Computed values

crystal	system	theory	result
pre-reactive complex for gas-phase ligand exchange between TiHCl3 and BH3 to form TiH2Cl2 and BH2Cl	spin multiplicity 1	ωB97X-D3(BJ)	B-Cl distance (bond that the reaction forms) 3.51 Å; B-Cl Mayer bond order (bond that the reaction forms) 0.00
BCl2CH3 + HCl → BCl3 + CH4 (gas-phase protonolysis)	-	ωB97X-D3(BJ)	B-Cl distance (new bond in the first product) 1.74 Å; B-Cl Mayer bond order (new bond in the first product) 1.33; Hirshfeld charge on the B in the first product 0.16 e; H-C distance (new bond in the second product) 1.10 Å; H-C Mayer bond order (new bond in the second product) 1.00